{"formula": "monoclinic Na3NbF7", "sg": "#8", "xc": "DFT-r2SCAN", "nearest neighbours (Nb–F) [Å]": 2.01, "nearest neighbours (Na–F) [Å]": 2.23}
{"formula": "cubic SrLa3Ru", "sg": "#221", "xc": "DFT-r2SCAN", "nearest neighbours (La–Ru) [Å]": 2.86, "nearest neighbours (Sr–La) [Å]": 4.04}
{"formula": "U2Pt2Sn", "sg": "P42/mnm", "xc": "DFT-r2SCAN", "nearest neighbours (Pt–Pt) [Å]": 2.84, "nearest neighbours (U–Pt) [Å]": 2.85, "nearest neighbours (Pt–Sn) [Å]": 3.07}
{"formula": "hexagonal Cs2InF6", "sg": "#186", "xc": "DFT-r2SCAN", "nearest neighbours (In–F) [Å]": 2.04, "nearest neighbours (Cs–F) [Å]": 3.10}
{"formula": "orthorhombic TiMn6Al5", "sg": "#71", "xc": "DFT-r2SCAN", "nearest neighbours (Mn–Al) [Å]": 2.61, "nearest neighbours (Ti–Mn) [Å]": 2.66}
{"formula": "monoclinic V4W5Mo4", "sg": "#12", "xc": "DFT-r2SCAN", "nearest neighbours (V–V) [Å]": 2.63, "nearest neighbours (V–Mo) [Å]": 2.65, "nearest neighbours (W–Mo) [Å]": 2.65, "nearest neighbours (V–W) [Å]": 2.66}
{"formula": "Ni5Pt", "sg": "Cmmm", "xc": "DFT-r2SCAN", "nearest neighbours (Ni–Ni) [Å]": 2.46, "nearest neighbours (Ni–Pt) [Å]": 2.54}
{"formula": "RbAuThTe3", "sg": "Cmcm", "xc": "r2SCAN+rVV10", "nearest neighbours (Au–Te) [Å]": 2.77, "nearest neighbours (Th–Te) [Å]": 3.12, "nearest neighbours (Rb–Te) [Å]": 3.63}